{"compound": "tin", "space_group": "P4/nmm, no. 129", "method": "PBE+D3(BJ)", "average DOS within approximately ±0.4 eV of the Fermi level [states/eV per atom]": 0.555}